DFT results

1. Y4PdCu2Zn, (11-20) surface slab, about 7 Å thick ({110} on the underlying cubic axes): LDA N(E) within ~0.2 eV of EF 0.862 states/eV per atom
2. Ti4Ni2P3 (Amm2), (010) surface, 5.4 Å film: r2SCAN N(E) within ~0.2 eV of EF 1.168 states/eV per atom
3. D019 Ti3Sn(10-10), 15.2 Å film: r2SCAN N(E) within ~0.2 eV of EF 1.215 states/eV per atom
4. tetragonal TiMoN(100) (P4/nmm, no. 129), 4.6 Å film: r2SCAN N(E) within ~0.2 eV of EF 0.852 states/eV per atom
5. Y2SbTe (R-3m): OFR2 N(E) within ~0.2 eV of EF 0.423 states/eV per atom, average Fermi velocity 6.281 10⁵ m/s
6. monoclinic MgAg5Ga6(010) (C2/m, no. 12), 8.8 Å film: HSE06 (remark: doubtful) N(E) within ~0.2 eV of EF 0.275 states/eV per atom
7. orthorhombic USi(010) (Pnma, no. 62), 7.0 Å film: BEEF-vdW N(E) within ~0.2 eV of EF 1.859 states/eV per atom, spin polarization ratio near the Fermi energy 27.42 %, largest local spin magnetic moment μ_spin 1.754 Bohr magnetons
8. rhombohedral Mg4PdAu2 (R-3m, no. 166): r2SCAN+SOC N(E) within ~0.2 eV of EF 0.310 states/eV per atom
9. rhombohedral AgCu8 (R-3, no. 148): MS-B86bl N(E) within ~0.2 eV of EF 0.299 states/eV per atom
10. tetragonal CoPt4Ni (P4/mmm, no. 123): r2SCAN N(E) within ~0.2 eV of EF 0.818 states/eV per atom, spin polarization ratio near the Fermi energy -57.09 %, GH 99.26 GPa, Hill-averaged Young's modulus 262.0 GPa, elastic stiffness coefficient c11 431.1 GPa, elastic stiffness coefficient c12 129.1 GPa
11. CaHgSn, (10-10) surface slab, about 8 Å thick, with Au for the outermost Hg: PBEsol N(E) within ~0.2 eV of EF 0.498 states/eV per atom
12. Au3AgSn2 (Cmcm), (010) surface, 7.6 Å film: r2SCAN N(E) within ~0.2 eV of EF 0.389 states/eV per atom
13. tetragonal VWGeSi3 (P4mm, no. 99): r2SCAN+SOC N(E) within ~0.2 eV of EF 0.308 states/eV per atom
14. trigonal Ta2Mo2CN(10-10) (P-3m1, no. 164), 13.4 Å film: MVS N(E) within ~0.2 eV of EF 0.654 states/eV per atom
15. monoclinic Ta5Ru(110) (C2/m, no. 12), 9.2 Å film: LDA N(E) within ~0.2 eV of EF 0.848 states/eV per atom
16. Mg5Rh6Te (Cmmm), (010) surface, 13.1 Å film: PBEsol N(E) within ~0.2 eV of EF 0.423 states/eV per atom
17. RuB2, (110) film, about 7 Å thick: r2SCAN N(E) within ~0.2 eV of EF 0.319 states/eV per atom
18. orthorhombic Fe3Ni2(100) (Pmna, no. 53), 8.0 Å film: r2SCAN+rVV10 N(E) within ~0.2 eV of EF 0.875 states/eV per atom, spin polarization ratio near the Fermi energy -68.37 %, largest local spin magnetic moment μ_spin 3.052 Bohr magnetons
19. CoCu4, (0001) surface slab, about 10 Å thick ({111} on the underlying cubic axes): LDA (VWN) N(E) within ~0.2 eV of EF 0.630 states/eV per atom, spin polarization ratio near the Fermi energy -41.92 %, largest local spin magnetic moment μ_spin 1.455 Bohr magnetons
20. tetragonal ordered Ta0.5Nb0.5Mo (P4/mmm, no. 123): PBEsol N(E) within ~0.2 eV of EF 0.591 states/eV per atom, average Fermi velocity 7.410 10⁵ m/s, GH 87.79 GPa, Hill-averaged Young's modulus 234.7 GPa, elastic stiffness coefficient c11 412.4 GPa, elastic stiffness coefficient c12 153.8 GPa
21. ZrAuCu, (100) surface slab, about 8 Å thick, with Ti for the outermost Au: PBEsol N(E) within ~0.2 eV of EF 1.037 states/eV per atom, spin polarization ratio near the Fermi energy 2.04 %, largest local spin magnetic moment μ_spin 0.100 Bohr magnetons
22. hexagonal Sc8Te(10-10) (P-62m, no. 189), 7.2 Å film: r2SCAN N(E) within ~0.2 eV of EF 1.413 states/eV per atom
23. monoclinic TaWS3Te (Cm, no. 8): rVV10 N(E) within ~0.2 eV of EF 0.556 states/eV per atom, GH 26.36 GPa, Hill-averaged Young's modulus 66.46 GPa, Poisson's ratio νH in the Hill approximation 0.261
24. orthorhombic Rh3Co7(010) (Amm2, no. 38), 12.8 Å film: LDA N(E) within ~0.2 eV of EF 1.259 states/eV per atom, spin polarization ratio near the Fermi energy -31.90 %, largest local spin magnetic moment μ_spin 1.964 Bohr magnetons
25. hexagonal Ag3In(10-10) (P63/mmc, no. 194), 10.2 Å film: HSE06 (remark: doubtful) N(E) within ~0.2 eV of EF 0.260 states/eV per atom
26. Mg2Zn3Al2, (010) film, about 10 Å thick (on the ordered crystal's own axes), with Hg for the outermost Mg: HSE06 N(E) within ~0.2 eV of EF 0.329 states/eV per atom
27. tetragonal CoPt4Zn(110) (P4/mmm, no. 123), 7.7 Å film: r2SCAN N(E) within ~0.2 eV of EF 0.709 states/eV per atom, spin polarization ratio near the Fermi energy -23.80 %, largest local spin magnetic moment μ_spin 2.282 Bohr magnetons
28. tetragonal CaCuPtGe2(100) (I-4m2, no. 119), 4.2 Å film: PBEsol N(E) within ~0.2 eV of EF 0.455 states/eV per atom
29. tetragonal V2Pt3 (I4/mmm, no. 139): r2SCAN N(E) within ~0.2 eV of EF 0.677 states/eV per atom
30. tetragonal Ag7Cu3 (P4/mmm, no. 123): PBEsol N(E) within ~0.2 eV of EF 0.276 states/eV per atom
31. ZrFeRhGa (F-43m), (110) surface, 8.6 Å film: rMS-RPBEl N(E) within ~0.2 eV of EF 0.576 states/eV per atom, spin polarization ratio near the Fermi energy -4.95 %, largest local spin magnetic moment μ_spin 2.320 Bohr magnetons
32. Ru2GeSn (P4/mmm): optB88-vdW N(E) within ~0.2 eV of EF 0.268 states/eV per atom, average Fermi velocity 5.682 10⁵ m/s